* Cu₃(AsO₄)₂ (P1̄): r2SCAN+U net spin moment 0.00 μB/atom
* GaSiO₃ (P2₁): HSE06 calculated Eg (direct) 3.36 eV
* SrIn₂I₈ (I422): r2SCAN+rVV10 formation enthalpy -0.93 eV/atom
* ZrV₃O₉ (C2): r2SCAN+U incompressibility 77 GPa
* V₄Si₂C (Pbam): r²SCAN volume 12.2 Å³ per atom
* Ti3GeN (Cmcm): r²SCAN calculated bandgap energy 0.00 eV
* SrYScTe₄ (P2/m): r²SCAN volume 34.9 Å³ per atom
* Ga₃SiCN₃ (Pmn2₁): r²SCAN volume 11.1 Å³ per atom
* ScCu2Si2 (I4/mmm): r²SCAN volumetric mass density 5.23 g/cm3, energy relative to competing phases -35 meV/atom, E_coh per atom 4.76 eV/atom, DOS at EF 0.20 per eV per atom
* Th₂Ni₂Pd(201) (P4/mbm), treated as non-magnetic: r²SCAN E_vac − EF 3.13 eV
* VPt₈(301) (I4/mmm): r²SCAN surface energy per unit area 1.81 J/m2
* CrB-type YGe: r²SCAN volume 22.8 Å³ per atom
* BaIn₂Te₂S₂ (F222): r2SCAN+rVV10 calculated bandgap energy 2.00 eV
* Ag₂B₂Te₃S(201) (C2): r²SCAN surface energy per unit area 0.25 J/m2
* K2NiF4-type Ba2RuO4 (I4/mmm), j: 0.2, double counting: following, bands: pbesol, kelvin: 600: PBEsol+DMFT at 600 K with J = 0.2 eV, paramagnetic DMFT spectral gap in the paramagnetic state 0.0 eV, mass renormalisation factor within DMFT 1.49, Sommerfeld coefficient γ per formula unit from DMFT 15.1 mJ/(mol K²), maximum single-axis long-lived local moment of the paramagnetic phase from DMFT 0.52 μB, largest instantaneous local magnetic moment along one axis from DMFT 1.54 μB
* chalcopyrite ZnSiAs2 (I-42d): r2SCAN, without spin-orbit coupling, at 300 K m*_DOS,e 0.65 m₀, hole density-of-states effective mass 0.40 m₀